Computed values

(0 0 1) orthorhombic Ti₂BN surface (#63), 7.5 Å slab
functional: HISS
vacuum work function: 3.38 eV

orthorhombic rubidium iodate (RbIO₃) (#31), (1 0 0)-oriented surface, 12.6 Å slab
functional: r²SCAN
E_vac − E_CBM: 2.66 eV